| crystal | case | functional | remark | result |
|---|---|---|---|---|
| a shorted capacitor of tetragonal (P4mm) PbZr0.5Ti0.5O3 (001) between Rh(001) electrodes | 17 cation planes thick, ending in (Zr,Ti)O2, ordered alloy, fcc Rh strained to fit the film, abrupt single-domain model | PBEsol with a finer k-mesh on r2SCAN+rVV10 geometries | the same calculation in HSE06 missed its lab check; the electrode is strained by up to 6.0% | electron barrier (interface that the polarization points away from) 1.21 eV; electron barrier (interface that the polarization points toward) 0.34 eV; hole barrier (interface that the polarization points away from) 1.20 eV; hole barrier (interface that the polarization points toward) 2.06 eV |
| a shorted capacitor of wurtzite AlN (0001) between Ti-ended TiN(111) electrodes | 8 cation planes thick, rock-salt TiN strained to fit the film, abrupt single-domain model, with 1/3 N removed for each outermost cation at its top interface, polarized toward the top interface | r2SCAN+rVV10 | the same calculation in HSE06 missed its lab check; sensitive to spin | electron barrier (interface that the polarization points away from) 2.12 eV; electron barrier (interface that the polarization points toward) 1.91 eV; hole barrier (interface that the polarization points away from) 2.81 eV; hole barrier (interface that the polarization points toward) 3.02 eV |
| shorted metal-ferroelectric-metal structure of Pca2_1 Hf₀.₅Zr₀.₅O₂(001) with Ti-terminated TiN(111) as top and bottom electrodes | 8 cation planes thick, ordered alloy, rock-salt TiN strained to fit the film, single domain, polarization counted from cubic fluorite, with Ga in place of all the outermost cations and 1/2 O removed for each outermost cation at its top interface, polarized away from the top interface | r2SCAN+rVV10 | the same calculation in HSE06 missed its lab check; an interface reacted; the film became distorted at an interface | electron barrier (interface that the polarization points away from) 2.15 eV; electron barrier (interface that the polarization points toward) 0.38 eV; hole barrier (interface that the polarization points away from) 2.49 eV; hole barrier (interface that the polarization points toward) 4.26 eV |
| shorted metal-ferroelectric-metal structure of Pca2_1 Hf₀.₅Zr₀.₅O₂(001) with Ti-terminated TiB₂(0001) as top and bottom electrodes | 8 cation planes thick, ordered alloy, AlB2-type TiB2 strained to fit the film, abrupt single-domain model, polarization counted from cubic fluorite | spin-polarized r2SCAN+rVV10 on geometries relaxed without spin | the same calculation in HSE06 missed its lab check; a band edge is near the Fermi level in r2SCAN+rVV10, so carriers may spill into the film; electrons in the film probably pin an interface's barrier | electron barrier (interface that the polarization points toward) 0.11 eV |
| ferroelectric orthorhombic (Pca2_1) Hf₀.₅Zr₀.₅O₂(111) sandwiched between short-circuited Pt(111) electrodes | 6 cation planes thick, ordered alloy, fcc Pt strained to fit the film, abrupt single-domain model, polarization counted from cubic fluorite, with 1/2 H added for each outermost cation at its top interface, polarized away from the top interface | LDA on r2SCAN+rVV10 geometries | the same calculation in HSE06 missed its lab check | electron barrier (interface that the polarization points away from) 1.75 eV; electron barrier (interface that the polarization points toward) 1.98 eV; hole barrier (interface that the polarization points away from) 2.20 eV; hole barrier (interface that the polarization points toward) 1.97 eV |
| shorted metal-ferroelectric-metal structure of Pca2_1 ZrO₂(001) with W(110) as top and bottom electrodes | 8 cation planes thick, bcc W strained to fit the film, abrupt single-domain model, polarization counted from cubic fluorite, with 1 O added for each outermost cation at its top interface, polarized toward the top interface | r2SCAN+rVV10 | the same calculation in HSE06 missed its lab check | electron barrier (interface that the polarization points away from) 1.52 eV; electron barrier (interface that the polarization points toward) 1.29 eV; hole barrier (interface that the polarization points away from) 2.89 eV; hole barrier (interface that the polarization points toward) 3.12 eV |
| a shorted capacitor of polar (Pca21) Hf0.5Zr0.5O2 (111) between Ru(0001) electrodes | 6 cation planes thick, ordered alloy, hcp Ru strained to fit the film, abrupt single-domain model, polarization counted from cubic fluorite, with W in place of the metal of the electrode's first plane at its top interface, polarized toward the top interface | TASK on r2SCAN+rVV10 geometries | the same calculation in HSE06 missed its lab check; the film became distorted at an interface | electron barrier (interface that the polarization points away from) 2.11 eV; electron barrier (interface that the polarization points toward) 1.52 eV; hole barrier (interface that the polarization points away from) 3.21 eV; hole barrier (interface that the polarization points toward) 3.79 eV |
| MIM capacitor of t-phase (P42/nmc) ZrO₂ (100) with its Ta-terminated TaN(111) top and bottom electrodes shorted | 8 cation planes thick, clamped to the polar phase's lattice, pseudocubic indices, fourfold axis in the plane along the polar phase's long axis, rock-salt TaN strained to fit the film, abrupt single-domain model | PBEsol with a finer k-mesh on r2SCAN+rVV10 geometries | the same calculation in HSE06 missed its lab check; an electrode reconstructed; a band edge may be pinned at the Fermi level | electron barrier (mean of both interfaces) 0.35 eV; hole barrier (mean of both interfaces) 3.69 eV |
| shorted metal-ferroelectric-metal structure of Pca2_1 Hf₀.₅Zr₀.₅O₂(001) with O-terminated IrO₂(100) as top and bottom electrodes | 8 cation planes thick, ordered alloy, rutile IrO2 strained to fit the film, abrupt single-domain model, polarization counted from cubic fluorite, with 1 O removed for each outermost cation at its top interface, polarized away from the top interface | r2SCAN+rVV10 | the same calculation in HSE06 missed its lab check; an electrode reconstructed | electron barrier (interface that the polarization points away from) 2.38 eV; electron barrier (interface that the polarization points toward) 1.50 eV; hole barrier (interface that the polarization points away from) 2.19 eV; hole barrier (interface that the polarization points toward) 3.08 eV |
| a shorted capacitor of wurtzite Ga0.67Sc0.33N (0001) between Cu(111) electrodes | 8 cation planes thick, ordered alloy with zigzag chains of the rarer cation, fcc Cu strained to fit the film, abrupt single-domain model | RPBE on r2SCAN+rVV10 geometries | the same calculation in HSE06 missed its lab check | electron barrier (interface that the polarization points away from) 1.64 eV; electron barrier (interface that the polarization points toward) 1.66 eV; hole barrier (interface that the polarization points away from) 1.54 eV; hole barrier (interface that the polarization points toward) 1.52 eV |
| tetragonal-phase (P4mm) PbTiO₃ (001) capacitor with a SrO-ended SrRuO₃(001) lower electrode and an Ag(001) upper electrode, shorted | 17 cation planes thick, ending in TiO2, cubic perovskite SrRuO3 and fcc Ag strained to fit the film, abrupt single-domain model, polarized away from the top interface | HSE06 band edges on the r2SCAN+rVV10 line-up | this method missed its lab check; the top electrode is strained by up to 5.0%; sensitive to the k-mesh; carriers spilled into the film in r2SCAN+rVV10, so barriers and fields reflect a pinned band edge, not the interface | electron barrier (interface that the polarization points away from) 1.36 eV; electron barrier (interface that the polarization points toward) 0.09 eV; hole barrier (interface that the polarization points away from) 1.51 eV; hole barrier (interface that the polarization points toward) 2.78 eV |
| ferroelectric orthorhombic (Pca2_1) Hf₀.₅Zr₀.₅O₂(111) sandwiched between short-circuited Rh(111) electrodes | 6 cation planes thick, ordered alloy, fcc Rh strained to fit the film, abrupt single-domain model, polarization counted from cubic fluorite, with 1/2 F added for each outermost cation at its top interface, polarized away from the top interface | LDA on r2SCAN+rVV10 geometries | the same calculation in HSE06 missed its lab check | electron barrier (interface that the polarization points away from) 1.79 eV; electron barrier (interface that the polarization points toward) 1.86 eV; hole barrier (interface that the polarization points away from) 2.21 eV; hole barrier (interface that the polarization points toward) 2.13 eV |